Calculated properties

formula  case  theory  remark  result
gaseous TiCl3(NMe2)  name: trichloro(dimethylamido)titanium  binary-encounter-Bethe (BEB) theory on G0W0 levels//ωB97X-D3(BJ)  not checked against measurements  maximum total electron-impact ionization cross section 21.9 Å²; energy of the electron-impact ionisation cross-section maximum 72 eV
gaseous CoBr(CO)  name: bromo(carbonyl)cobalt  binary-encounter-Bethe (BEB) theory on G0W0 levels//ωB97X-D3(BJ)  not checked against measurements  maximum total electron-impact ionization cross section 10.8 Å²; energy of the electron-impact ionisation cross-section maximum 86 eV
gaseous Mg(EtCp)  name: (ethylcyclopentadienyl)magnesium  binary-encounter-Bethe (BEB) theory on Hartree-Fock orbitals with an ωB97M-V threshold  this method missed its lab check  maximum total electron-impact ionization cross section 19.3 Å²